Simulation summary

Within hybrid DFT (HSE06), Pd substituting for Pt (6-fold site) in PuPt5 (F-43m) (1 in 20) (remark: not the ground state) is found to have a density of states within about 0.4 eV of the Fermi energy of 0.615 states/eV per atom, a spin polarisation near the Fermi level of 13.02 %, a cell spin magnetic moment of 16.7 μ_B and a largest atomic spin magnetic moment of 4.704 μ_B.